DFT results

* clean (110) surface of NiAl, reaction MoO2Cl2 → MoO2Cl* + Cl*, 10 Pa gas pressure, 0.92 nm² cell: transition-state theory on optB88-vdW//r2SCAN+rVV10 (remark: r2SCAN+rVV10 missed its lab check on sticking probabilities; a higher saddle may lie on the way; a structure isn't fully relaxed) Arrhenius E_a of the reaction from the adsorbed state at 250 °C 0.21 eV, log10 k_fwd (k_fwd in s⁻¹, adsorbed reactant) at 250 °C 11.0, lg(r_f / s⁻¹) per site, reverse reaction excluded, T = 250 °C 4.2
* the gas-phase dissociative ionization e⁻ + ZnCl2(PH3) → ZnCl2 + PH3⁺ + 2 e⁻: r2SCAN-D4//ωB97X-D3(BJ) (remark: not checked against measurements) thermochemical threshold E_th(0 K) 10.14 eV
* β-phase Si3N4 (0001) surface with areal densities of 6.0 NH2/nm² and 6.0 NH/nm², band of the Si-N stretch of NH2 bonded to Hf and Si (mixed with the motion of the slab's own bonds; 4 modes per cell) at the reacting site after the step N-HfCl3* + NH3 → N-HfCl2(NH2)* + HCl (earlier: HfCl4 binds at N-H and loses Cl as HCl), in-plane cell area of 1.5 nm²: r2SCAN+rVV10 (remark: such values missed their lab check in r2SCAN+rVV10; the product may have lower forms; less sure, as it couples to atoms that were held) intensity-weighted mean harmonic frequency 800 cm-1, harmonic frequency with H replaced by D 770 cm-1
* low quartz (silicon(IV) oxide), pair made of a F dopant on an O site and H at an interstitial site (F_O–H_i), charge 0, C1 symmetry, local vibrational mode: the highest of 4, mainly a stretch of Si-H: DFT-r2SCAN deuterium isotopic shift Δν in the harmonic approximation (D substituted for the defect H) -708.9 cm-1, harmonic frequency ratio r = ω(H)/ω(D) for deuterium substitution of the defect's hydrogen 1.393, change in harmonic wavenumber when one silicon-28 atom 1.44 Å from the defect's hydrogen is replaced by silicon-30 -2.4 cm-1
* gas-phase dissociative ionization e⁻ + MoCl(NMe2) → MoCl⁺ + NMe2 + 2 e⁻: r2SCAN-D4//ωB97X-D3(BJ) (remark: not checked against measurements) thermochemical threshold E_th(0 K) 11.21 eV
* Lu-substituted rutile TiO2 (16-f.u. supercell, 2 Lu_Ti, 1 oxygen vacancy), configuration: lowest energy found, geometry: stress-free, space group: P1, axes: ideal rutile with a ≤ b, single domain, 0 K, fixed strain: DFT-PBEsol (remark: the same calculation in r2SCAN+rVV10 missed its lab check; the rutile cell can't hold a distortion that may lower it; seems to include a switch that may be irreversible; the cell is polar, so this may be a frozen ferroelectric's response; undoped rutile TiO2 comes out much too soft) secant permittivity along c between ±1 MV/cm 220, induced polarization at 1 MV/cm in the stiffer direction along the c axis 14.60 μC/cm², volumetric energy density stored at a c-axis bias of 1 MV/cm of the stiffer polarity 7.15 J/cm³, induced polarization P_ind at E = 1 MV/cm (along c, softer polarity) 24.18 μC/cm², U_stored (E = 1 MV/cm, E ∥ c, softer polarity) 10.50 J/cm³
* cobalt monoaluminide (CoAl) [Pm-3m, cubic], freestanding [100]-oriented nanowire, 0.55 nm in diameter,, periodic Al3Co3 cell of 6 atoms, current parallel to the wire, at 300 K: RPBE on rescaled PBEsol geometries (remark: not checked against measurements; its moments gain little, and may vanish with more k-points) ballistic electrical conductance for a chemical potential shift of -0.2 eV 5.36 G₀, ballistic electrical conductance for a chemical potential shift of -0.1 eV 4.16 G₀, ballistic electrical conductance for a chemical potential shift of +0.1 eV 3.13 G₀, ballistic electrical conductance for a chemical potential shift of +0.2 eV 3.93 G₀
* bare (-111) surface of monoclinic HfO2, adsorbed product of the step HfCp(NMe2)3 → Hf(C5H5)(NMe2)2* + NMe2*, adsorption density 0.76 nm⁻²: r2SCAN on r2SCAN+rVV10 geometries (remark: the product may have lower forms) vacuum-level shift upon adsorption (vs. the adsorbate-free surface) -0.77 eV